Relaxed structures from a DFT study of interstitial Zn at the 90° Shockley partial in Si (Fd-3m)

They can include metastable forms and reference structures, such as a clean host or a free molecule. Learned potentials proposed many of the starting structures, and made any amorphous part.

The defect in the dipole's cell (Si576Zn, charge +2, net moment 0.1 μB), relaxed in r2SCAN:
577
Lattice="18.8433 -18.9121 -0.0004 21.0148 18.9121 -0.0003 0 0 15.3992" pbc="T T T"
Si 16.53 -15.384 0.048
Si 16.431 -13.019 0.025
Si 23.079 -12.995 0.041
Si 18.651 -12.224 0.025
Si 25.253 -12.159 0.039
Si 11.921 -9.863 0.019
Si 7.478 -6.658 0.044
Si 9.708 -5.795 0.04
Si 35.563 0.324 0.033
Si 35.301 2.714 0.039
Si 32.927 6.646 0.033
Si 26.251 9.06 0.002
Si 15.204 9.818 0
Si 21.789 9.84 -0.002
Si 28.49 9.857 0.03
Si 21.764 12.2 0.031
Si 17.359 12.971 0.038
Si 23.978 12.99 0.039
Si 21.005 -16.158 0.083
Si 9.7 -3.379 0.061
Si 31.777 -2.873 0.126
Si 5.078 -2.754 0.096
Si 37.92 -0.448 0.079
Si 8.645 2.894 0.126
Si 30.619 3.434 0.108
Si 4.34 3.563 0.092
Si 30.677 5.83 0.062
Si 15.18 12.148 0.058
Si 17.284 15.322 0.089
Si 23.882 15.35 0.075
Si 19.462 16.129 0.068
Si 4.746 -0.399 0.245
Si 2.49 0.398 0.166
Si 9.094 0.616 0.523
Si 31.131 -0.636 0.556
Si 11.36 0.624 1.422
Si 28.919 -0.643 1.554
Si 15.739 -0.404 1.697
Si 19.888 -3.553 1.843
Si 26.393 -3.617 1.847
Si 13.149 -3.483 1.821
Si 28.6 -2.935 1.842
Si 15.447 -2.751 1.824
Si 22.119 -2.747 1.846
Si 22.345 -0.392 1.811
Si 18 0.384 1.768
Si 24.574 0.418 1.8
Si 18.277 2.734 1.826
Si 11.771 2.907 1.784
Si 20.511 3.539 1.843
Si 13.984 3.593 1.807
Si 15.308 -12.223 1.947
Si 15.286 -9.851 1.918
Si 21.933 -9.859 1.919
Si 28.517 -9.797 1.877
Si 17.517 -9.068 1.912
Si 24.129 -9.053 1.916
Si 10.81 -9.035 1.949
Si 30.734 -6.787 1.881
Si 17.551 -6.703 1.877
Si 24.146 -6.712 1.883
Si 13.084 -5.865 1.874
Si 19.783 -5.913 1.876
Si 26.349 -5.948 1.868
Si 24.925 2.759 1.864
Si 27.212 3.518 1.892
Si 14.047 5.932 1.85
Si 20.627 5.899 1.877
Si 27.311 5.888 1.91
Si 16.256 6.691 1.875
Si 22.858 6.693 1.888
Si 9.684 6.799 1.865
Si 16.283 9.033 1.919
Si 22.9 9.056 1.919
Si 11.902 9.809 1.878
Si 18.481 9.835 1.919
Si 25.129 9.845 1.931
Si 17.671 -16.163 1.984
Si 19.875 -15.367 1.994
Si 13.08 -13.023 1.959
Si 19.769 -13.009 1.957
Si 21.97 -12.213 1.957
Si 10.828 -6.63 1.952
Si 32.912 -5.976 1.97
Si 6.325 -5.891 1.974
Si 32.848 -3.638 2.043
Si 6.255 -3.519 2.007
Si 34.988 -2.776 1.996
Si 8.475 -2.654 2.021
Si 38.966 0.387 2.021
Si 31.937 2.667 2.009
Si 5.439 2.764 2.026
Si 34.168 3.517 1.981
Si 7.568 3.659 2.038
Si 7.505 5.991 1.97
Si 29.57 6.648 1.979
Si 29.6 9.044 1.963
Si 18.452 12.188 1.958
Si 25.114 12.214 1.959
Si 20.65 12.987 1.96
Si 20.552 15.343 2
Si 22.746 16.145 2.002
Si 1.384 -0.411 2.058
Si 34.569 -0.431 2.081
Si 5.819 0.419 2.188
Si 8.095 -0.317 2.382
Si 32.27 0.319 2.368
Si 12.373 -0.312 3.417
Si 27.994 0.316 3.533
Si 14.665 0.4 3.598
Si 12.028 -2.654 3.738
Si 19.055 -0.409 3.713
Si 25.71 -0.403 3.659
Si 21.298 0.404 3.739
Si 14.989 2.745 3.725
Si 10.77 3.757 3.734
Si 18.631 -9.85 3.843
Si 25.22 -9.829 3.845
Si 14.164 -9.059 3.84
Si 20.846 -9.058 3.84
Si 27.419 -9.052 3.805
Si 14.195 -6.678 3.804
Si 20.877 -6.698 3.807
Si 27.42 -6.733 3.796
Si 29.641 -6.054 3.798
Si 16.448 -5.913 3.798
Si 23.09 -5.897 3.805
Si 29.641 -3.75 3.781
Si 16.546 -3.549 3.758
Si 23.189 -3.539 3.775
Si 18.805 -2.762 3.766
Si 25.407 -2.75 3.765
Si 28.37 2.66 3.776
Si 21.586 2.754 3.774
Si 17.211 3.527 3.753
Si 23.84 3.553 3.79
Si 17.32 5.883 3.794
Si 23.958 5.914 3.817
Si 10.775 6.062 3.78
Si 12.995 6.74 3.78
Si 19.534 6.684 3.804
Si 26.207 6.691 3.835
Si 19.575 9.042 3.838
Si 12.998 9.06 3.806
Si 15.197 9.834 3.84
Si 21.789 9.839 3.847
Si 21.001 -16.159 3.925
Si 16.549 -15.359 3.907
Si 16.447 -12.998 3.878
Si 23.076 -12.997 3.888
Si 18.663 -12.212 3.877
Si 25.251 -12.162 3.888
Si 11.925 -9.858 3.872
Si 7.478 -6.655 3.897
Si 9.71 -5.795 3.889
Si 9.702 -3.379 3.91
Si 5.081 -2.751 3.94
Si 35.346 2.755 3.915
Si 30.707 3.372 3.926
Si 4.338 3.561 3.938
Si 30.707 5.792 3.897
Si 32.94 6.655 3.884
Si 26.25 9.066 3.858
Si 28.49 9.862 3.886
Si 15.167 12.172 3.888
Si 21.766 12.199 3.877
Si 17.346 12.993 3.877
Si 23.978 12.994 3.885
Si 17.247 15.348 3.917
Si 23.886 15.354 3.919
Si 19.427 16.151 3.919
Si 31.769 -2.878 3.991
Si 37.932 -0.405 3.972
Si 2.482 0.396 3.983
Si 35.663 0.396 3.985
Si 8.644 2.894 3.976
Si 4.741 -0.397 4.076
Si 31.291 -0.609 4.425
Si 9.097 0.618 4.372
Si 11.36 0.625 5.271
Si 29.046 -0.618 5.367
Si 15.731 -0.404 5.553
Si 22.406 -0.392 5.644
Si 17.988 0.386 5.63
Si 24.667 0.401 5.611
Si 11.771 2.908 5.634
Si 28.518 -9.796 5.728
Si 30.739 -6.783 5.734
Si 17.556 -6.698 5.729
Si 24.163 -6.696 5.735
Si 13.084 -5.863 5.725
Si 19.789 -5.908 5.728
Si 26.369 -5.927 5.719
Si 26.429 -3.59 5.694
Si 13.147 -3.482 5.673
Si 19.897 -3.548 5.696
Si 28.643 -2.903 5.686
Si 15.445 -2.751 5.676
Si 22.132 -2.742 5.698
Si 18.271 2.735 5.679
Si 24.961 2.749 5.699
Si 20.503 3.541 5.697
Si 27.261 3.489 5.708
Si 13.984 3.596 5.658
Si 14.046 5.937 5.704
Si 20.623 5.899 5.727
Si 27.33 5.867 5.745
Si 16.255 6.696 5.719
Si 22.852 6.697 5.74
Si 9.683 6.8 5.716
Si 11.903 9.813 5.73
Si 17.697 -16.145 5.837
Si 19.896 -15.352 5.844
Si 13.087 -13.02 5.812
Si 19.783 -12.995 5.808
Si 15.315 -12.216 5.8
Si 21.983 -12.202 5.808
Si 15.291 -9.845 5.77
Si 21.944 -9.846 5.77
Si 17.522 -9.062 5.764
Si 10.813 -9.032 5.8
Si 24.141 -9.041 5.767
Si 10.828 -6.628 5.803
Si 32.921 -5.979 5.822
Si 6.323 -5.883 5.822
Si 34.176 3.522 5.836
Si 7.503 5.991 5.82
Si 29.591 6.625 5.813
Si 16.282 9.04 5.757
Si 29.608 9.031 5.806
Si 22.899 9.059 5.77
Si 18.481 9.84 5.761
Si 25.126 9.852 5.781
Si 18.453 12.195 5.79
Si 25.112 12.221 5.808
Si 20.652 12.991 5.801
Si 20.555 15.348 5.829
Si 22.751 16.146 5.845
Si 32.865 -3.645 5.896
Si 6.255 -3.513 5.855
Si 35.001 -2.767 5.852
Si 8.475 -2.653 5.869
Si 1.438 -0.405 5.904
Si 39.055 0.41 5.865
Si 31.957 2.649 5.88
Si 5.434 2.765 5.875
Si 7.564 3.66 5.887
Si 34.629 -0.42 5.956
Si 5.813 0.418 6.027
Si 8.091 -0.316 6.226
Si 32.353 0.317 6.267
Si 12.366 -0.311 7.269
Si 28.069 0.321 7.37
Si 14.655 0.4 7.45
Si 25.769 -0.396 7.506
Si 27.433 -6.72 7.648
Si 16.45 -5.91 7.648
Si 29.667 -3.73 7.635
Si 16.549 -3.546 7.608
Si 23.21 -3.529 7.626
Si 18.81 -2.759 7.615
Si 12.025 -2.654 7.588
Si 25.436 -2.738 7.615
Si 19.08 -0.408 7.556
Si 21.337 0.4 7.573
Si 14.987 2.744 7.576
Si 28.396 2.667 7.623
Si 21.598 2.753 7.615
Si 17.207 3.532 7.604
Si 23.854 3.544 7.621
Si 10.769 3.759 7.584
Si 17.317 5.89 7.642
Si 10.774 6.065 7.631
Si 12.992 6.748 7.634
Si 16.46 -12.986 7.729
Si 23.081 -12.991 7.741
Si 18.675 -12.202 7.728
Si 25.256 -12.156 7.739
Si 11.929 -9.853 7.723
Si 18.639 -9.841 7.694
Si 25.227 -9.821 7.697
Si 14.167 -9.055 7.692
Si 20.855 -9.05 7.691
Si 27.426 -9.042 7.657
Si 7.476 -6.653 7.74
Si 14.197 -6.674 7.655
Si 20.888 -6.69 7.658
Si 29.654 -6.037 7.652
Si 23.104 -5.886 7.656
Si 9.707 -5.793 7.739
Si 30.718 5.795 7.748
Si 23.963 5.907 7.657
Si 19.533 6.686 7.652
Si 26.213 6.683 7.666
Si 32.949 6.661 7.735
Si 19.575 9.044 7.681
Si 12.997 9.073 7.662
Si 26.252 9.061 7.699
Si 15.203 9.825 7.686
Si 21.788 9.842 7.695
Si 28.489 9.865 7.722
Si 15.186 12.156 7.729
Si 21.766 12.202 7.722
Si 17.363 12.981 7.72
Si 23.979 12.995 7.735
Si 17.281 15.333 7.749
Si 21.006 -16.153 7.781
Si 16.568 -15.344 7.76
Si 9.699 -3.378 7.76
Si 5.082 -2.75 7.79
Si 38.028 -0.4 7.793
Si 2.512 0.404 7.837
Si 35.804 0.419 7.776
Si 35.374 2.762 7.758
Si 8.643 2.896 7.825
Si 30.735 3.376 7.774
Si 4.343 3.567 7.791
Si 23.886 15.355 7.766
Si 19.455 16.149 7.757
Si 31.806 -2.886 7.851
Si 4.759 -0.394 7.929
Si 9.085 0.618 8.222
Si 31.408 -0.612 8.325
Si 11.352 0.624 9.123
Si 29.131 -0.587 9.223
Si 15.736 -0.403 9.396
Si 26.46 -3.571 9.547
Si 13.147 -3.482 9.522
Si 19.904 -3.544 9.544
Si 28.677 -2.861 9.538
Si 15.445 -2.75 9.524
Si 22.141 -2.738 9.545
Si 22.427 -0.389 9.492
Si 17.995 0.387 9.466
Si 24.699 0.401 9.455
Si 18.276 2.737 9.525
Si 24.958 2.751 9.54
Si 11.768 2.906 9.484
Si 20.51 3.542 9.54
Si 27.247 3.499 9.535
Si 13.981 3.593 9.507
Si 15.295 -9.84 9.621
Si 21.949 -9.842 9.622
Si 28.524 -9.785 9.581
Si 17.526 -9.058 9.614
Si 10.811 -9.029 9.647
Si 24.147 -9.031 9.618
Si 17.56 -6.695 9.578
Si 24.176 -6.686 9.587
Si 30.745 -6.749 9.597
Si 13.083 -5.863 9.575
Si 19.793 -5.905 9.577
Si 26.385 -5.909 9.571
Si 14.046 5.932 9.551
Si 20.626 5.902 9.574
Si 27.323 5.876 9.586
Si 16.254 6.696 9.571
Si 22.857 6.694 9.583
Si 29.576 6.653 9.639
Si 9.686 6.808 9.568
Si 16.283 9.04 9.61
Si 29.601 9.049 9.645
Si 22.9 9.056 9.615
Si 11.903 9.838 9.589
Si 18.486 9.829 9.609
Si 25.129 9.846 9.627
Si 18.463 12.179 9.634
Si 17.694 -16.147 9.695
Si 19.896 -15.351 9.702
Si 13.101 -13.013 9.66
Si 19.784 -12.994 9.662
Si 15.324 -12.209 9.651
Si 21.985 -12.198 9.661
Si 10.827 -6.626 9.653
Si 32.949 -6.002 9.665
Si 6.323 -5.888 9.671
Si 32.925 -3.679 9.73
Si 6.252 -3.517 9.706
Si 35.052 -2.779 9.677
Si 8.473 -2.653 9.72
Si 34.825 -0.408 9.704
Si 39.09 0.413 9.715
Si 31.993 2.665 9.733
Si 5.441 2.768 9.726
Si 34.202 3.53 9.684
Si 7.57 3.664 9.738
Si 7.507 5.997 9.672
Si 25.112 12.216 9.657
Si 20.658 12.987 9.651
Si 20.564 15.344 9.678
Si 22.758 16.147 9.696
Si 1.462 -0.401 9.755
Si 5.811 0.42 9.888
Si 8.088 -0.317 10.083
Si 32.622 0.365 10.052
Si 12.368 -0.311 11.116
Si 28.121 0.343 11.231
Si 14.661 0.399 11.296
Si 12.025 -2.654 11.438
Si 19.073 -0.407 11.397
Si 25.8 -0.395 11.358
Si 21.325 0.402 11.406
Si 14.989 2.744 11.424
Si 10.769 3.757 11.434
Si 18.634 -9.848 11.545
Si 25.242 -9.801 11.547
Si 14.163 -9.058 11.541
Si 20.851 -9.053 11.542
Si 27.444 -9.008 11.507
Si 14.195 -6.676 11.505
Si 20.886 -6.692 11.507
Si 27.467 -6.674 11.502
Si 16.448 -5.912 11.497
Si 23.102 -5.885 11.504
Si 29.686 -5.932 11.513
Si 29.727 -3.586 11.511
Si 16.548 -3.547 11.455
Si 23.214 -3.527 11.473
Si 18.807 -2.76 11.46
Si 25.442 -2.734 11.464
Si 28.362 2.696 11.454
Si 21.598 2.754 11.463
Si 17.211 3.531 11.451
Si 23.856 3.546 11.468
Si 17.32 5.888 11.493
Si 23.962 5.909 11.506
Si 10.775 6.062 11.479
Si 12.995 6.74 11.479
Si 19.535 6.687 11.502
Si 26.213 6.68 11.517
Si 19.575 9.046 11.536
Si 13.001 9.062 11.504
Si 26.251 9.059 11.55
Si 15.204 9.823 11.544
Si 21.79 9.838 11.543
Si 21.014 -16.153 11.632
Si 16.551 -15.362 11.622
Si 16.448 -13.001 11.583
Si 23.088 -12.985 11.592
Si 18.666 -12.21 11.582
Si 25.263 -12.142 11.59
Si 11.925 -9.852 11.571
Si 7.476 -6.656 11.593
Si 9.707 -5.793 11.589
Si 9.698 -3.378 11.611
Si 5.081 -2.752 11.644
Si 38.072 -0.408 11.644
Si 35.863 0.389 11.623
Si 35.352 2.723 11.618
Si 30.662 3.446 11.551
Si 4.349 3.57 11.64
Si 30.695 5.84 11.565
Si 32.936 6.662 11.572
Si 28.489 9.86 11.575
Si 15.184 12.156 11.594
Si 21.767 12.197 11.573
Si 17.374 12.954 11.564
Si 23.979 12.992 11.586
Si 17.297 15.295 11.583
Si 23.884 15.353 11.62
Si 19.463 16.137 11.61
Si 31.937 -2.861 11.685
Si 2.496 0.401 11.709
Si 8.644 2.894 11.677
Si 4.749 -0.397 11.792
Si 9.089 0.616 12.074
Si 32.462 -0.62 12.207
Si 11.357 0.623 12.972
Si 15.737 -0.403 13.245
Si 34.634 -0.585 13.35
Si 28.852 -0.456 13.296
Si 22.399 -0.393 13.323
Si 17.996 0.387 13.314
Si 24.659 0.402 13.283
Si 11.771 2.906 13.333
Si 28.519 -9.795 13.426
Si 30.738 -6.778 13.428
Si 17.546 -6.711 13.426
Si 24.173 -6.683 13.434
Si 13.083 -5.863 13.424
Si 19.78 -5.916 13.424
Si 26.381 -5.898 13.42
Si 19.892 -3.553 13.388
Si 26.46 -3.553 13.402
Si 13.147 -3.482 13.371
Si 28.676 -2.809 13.429
Si 15.445 -2.75 13.373
Si 22.128 -2.745 13.387
Si 18.277 2.737 13.374
Si 24.951 2.749 13.392
Si 20.511 3.541 13.389
Si 27.242 3.496 13.401
Si 13.985 3.592 13.356
Si 14.048 5.932 13.4
Si 20.626 5.901 13.425
Si 27.321 5.873 13.442
Si 16.256 6.693 13.423
Si 22.857 6.695 13.435
Si 9.684 6.801 13.414
Si 11.901 9.816 13.424
Si 17.7 -16.159 13.542
Si 19.896 -15.357 13.547
Si 13.03 -13.08 13.5
Si 19.783 -13 13.51
Si 15.275 -12.261 13.498
Si 21.983 -12.201 13.509
Si 15.269 -9.875 13.469
Si 21.948 -9.844 13.47
Si 17.505 -9.082 13.463
Si 10.809 -9.031 13.498
Si 24.146 -9.03 13.466
Si 10.826 -6.627 13.502
Si 32.931 -6.021 13.54
Si 6.323 -5.89 13.524
Si 35.072 -2.884 13.53
Si 34.068 3.418 13.511
Si 7.505 5.992 13.52
Si 29.578 6.638 13.502
Si 16.284 9.037 13.465
Si 29.602 9.039 13.502
Si 22.899 9.058 13.468
Si 18.484 9.835 13.467
Si 25.128 9.845 13.478
Si 18.457 12.189 13.502
Si 25.112 12.215 13.508
Si 20.657 12.98 13.504
Si 20.56 15.332 13.533
Si 32.906 -3.7 13.617
Si 6.252 -3.518 13.558
Si 8.473 -2.654 13.572
Si 1.435 -0.411 13.633
Si 39.047 0.398 13.603
Si 31.692 2.667 13.562
Si 5.437 2.765 13.578
Si 7.567 3.66 13.588
Si 22.753 16.141 13.553
Si 31.021 0.345 13.745
Si 5.81 0.418 13.743
Si 8.089 -0.317 13.934
Si 12.372 -0.312 14.966
Si 14.663 0.399 15.146
Si 19.073 -0.409 15.246
Si 27.792 0.371 15.198
Zn 33.089 1.056 15.223
Si 27.422 -6.727 15.345
Si 29.642 -6.051 15.346
Si 16.446 -5.914 15.345
Si 29.65 -3.745 15.343
Si 16.548 -3.549 15.304
Si 23.181 -3.545 15.321
Si 18.808 -2.761 15.309
Si 25.396 -2.753 15.317
Si 12.027 -2.654 15.288
Si 25.582 -0.398 15.265
Si 21.325 0.401 15.258
Si 14.991 2.743 15.274
Si 21.596 2.753 15.314
Si 17.213 3.529 15.302
Si 23.852 3.546 15.322
Si 10.77 3.757 15.283
Si 17.32 5.886 15.344
Si 10.775 6.062 15.328
Si 12.994 6.741 15.328
Si 18.625 -9.861 15.391
Si 25.223 -9.825 15.395
Si 14.159 -9.064 15.389
Si 20.841 -9.064 15.388
Si 27.421 -9.047 15.353
Si 14.193 -6.68 15.352
Si 20.873 -6.704 15.354
Si 23.086 -5.9 15.352
Si 28.296 2.696 15.368
Si 23.962 5.909 15.358
Si 19.535 6.686 15.354
Si 26.212 6.682 15.372
Si 19.575 9.045 15.389
Si 12.998 9.063 15.352
